{"compound": "trigonal HfSi2C3", "space_group": "P3m1", "method": "DFT (r2SCAN)", "formation energy per atom [eV/atom]": -0.18}